Simulation summary

1. Cs2Co2O5 [P21/c, monoclinic]: a learned potential, on a structure that the potential relaxed and DFT didn't volume by a learned potential, on a structure that it relaxed and DFT didn't 22.42 Å³ per atom, formation energy by a learned potential, on a structure that it relaxed and DFT didn't -1.194 eV per atom, energy above rivals by a learned potential, on a structure that it relaxed and DFT didn't 195 meV per atom
2. Sc2Rh3Ge5 [Cmc21, orthorhombic]: a learned potential, on a structure that the potential relaxed and DFT didn't volume by a learned potential, on a structure that it relaxed and DFT didn't 16.13 Å³ per atom, formation energy by a learned potential, on a structure that it relaxed and DFT didn't -0.733 eV per atom, energy above rivals by a learned potential, on a structure that it relaxed and DFT didn't 38 meV per atom
3. Li3Cu5Ge4 [P3m1, trigonal]: a learned potential, on a structure that the potential relaxed and DFT didn't volume by a learned potential, on a structure that it relaxed and DFT didn't 13.69 Å³ per atom, formation energy by a learned potential, on a structure that it relaxed and DFT didn't -0.085 eV per atom, energy above rivals by a learned potential, on a structure that it relaxed and DFT didn't 108 meV per atom
4. MgH10SO8 [P1]: a learned potential, on a structure that the potential relaxed and DFT didn't volume by a learned potential, on a structure that it relaxed and DFT didn't 8.89 Å³ per atom, formation energy by a learned potential, on a structure that it relaxed and DFT didn't -1.379 eV per atom, energy above rivals by a learned potential, on a structure that it relaxed and DFT didn't 35 meV per atom
5. Li2CuSi2 [R-3m, rhombohedral]: a learned potential, on a structure that the potential relaxed and DFT didn't volume by a learned potential, on a structure that it relaxed and DFT didn't 13.07 Å³ per atom, formation energy by a learned potential, on a structure that it relaxed and DFT didn't -0.021 eV per atom, energy above rivals by a learned potential, on a structure that it relaxed and DFT didn't 179 meV per atom
6. TbAu2Bi5 [P4/nmm]: a learned potential, on a structure that the potential relaxed and DFT didn't volume by a learned potential, on a structure that it relaxed and DFT didn't 29.07 Å³ per atom, formation energy by a learned potential, on a structure that it relaxed and DFT didn't -0.180 eV per atom, energy above rivals by a learned potential, on a structure that it relaxed and DFT didn't 127 meV per atom
7. MnNiBeAl [F-43m]: a learned potential, on a structure that the potential relaxed and DFT didn't volume by a learned potential, on a structure that it relaxed and DFT didn't 11.58 Å³ per atom, formation energy by a learned potential, on a structure that it relaxed and DFT didn't -0.262 eV per atom, energy above rivals by a learned potential, on a structure that it relaxed and DFT didn't 158 meV per atom
8. Zr3V4Ge4 [I4/mmm, tetragonal]: a learned potential, on a structure that the potential relaxed and DFT didn't volume by a learned potential, on a structure that it relaxed and DFT didn't 16.39 Å³ per atom, formation energy by a learned potential, on a structure that it relaxed and DFT didn't -0.635 eV per atom, energy above rivals by a learned potential, on a structure that it relaxed and DFT didn't 41 meV per atom
9. TiSiB [Cmcm, orthorhombic]: a learned potential, on a structure that the potential relaxed and DFT didn't volume by a learned potential, on a structure that it relaxed and DFT didn't 11.04 Å³ per atom, formation energy by a learned potential, on a structure that it relaxed and DFT didn't -0.618 eV per atom, energy above rivals by a learned potential, on a structure that it relaxed and DFT didn't 155 meV per atom
10. KNaTl4S3 [Cm, monoclinic]: a learned potential, on a structure that the potential relaxed and DFT didn't volume by a learned potential, on a structure that it relaxed and DFT didn't 28.25 Å³ per atom, formation energy by a learned potential, on a structure that it relaxed and DFT didn't -0.610 eV per atom, energy above rivals by a learned potential, on a structure that it relaxed and DFT didn't 35 meV per atom
11. Rb9V10O27 [P3m1, trigonal]: a learned potential, on a structure that the potential relaxed and DFT didn't volume by a learned potential, on a structure that it relaxed and DFT didn't 18.70 Å³ per atom, formation energy by a learned potential, on a structure that it relaxed and DFT didn't -2.395 eV per atom, energy above rivals by a learned potential, on a structure that it relaxed and DFT didn't 71 meV per atom
12. Y2Hg [I4/mmm, tetragonal]: a learned potential, on a structure that the potential relaxed and DFT didn't volume by a learned potential, on a structure that it relaxed and DFT didn't 27.55 Å³ per atom, formation energy by a learned potential, on a structure that it relaxed and DFT didn't -0.412 eV per atom, energy above rivals by a learned potential, on a structure that it relaxed and DFT didn't 102 meV per atom
13. Li3CuO2 [C2/m, monoclinic]: a learned potential, on a structure that the potential relaxed and DFT didn't volume by a learned potential, on a structure that it relaxed and DFT didn't 10.26 Å³ per atom, formation energy by a learned potential, on a structure that it relaxed and DFT didn't -1.622 eV per atom, energy above rivals by a learned potential, on a structure that it relaxed and DFT didn't 111 meV per atom
14. HgAuTeI [Pmma, orthorhombic]: a learned potential, on a structure that the potential relaxed and DFT didn't volume by a learned potential, on a structure that it relaxed and DFT didn't 31.40 Å³ per atom, formation energy by a learned potential, on a structure that it relaxed and DFT didn't -0.090 eV per atom, energy above rivals by a learned potential, on a structure that it relaxed and DFT didn't 119 meV per atom
15. KMgN [Cmce, orthorhombic]: a learned potential, on a structure that the potential relaxed and DFT didn't volume by a learned potential, on a structure that it relaxed and DFT didn't 19.58 Å³ per atom, formation energy by a learned potential, on a structure that it relaxed and DFT didn't -0.255 eV per atom, energy above rivals by a learned potential, on a structure that it relaxed and DFT didn't 252 meV per atom
16. ScNiGe3 [Cmmm, orthorhombic]: a learned potential, on a structure that the potential relaxed and DFT didn't volume by a learned potential, on a structure that it relaxed and DFT didn't 16.64 Å³ per atom, formation energy by a learned potential, on a structure that it relaxed and DFT didn't -0.468 eV per atom, energy above rivals by a learned potential, on a structure that it relaxed and DFT didn't 47 meV per atom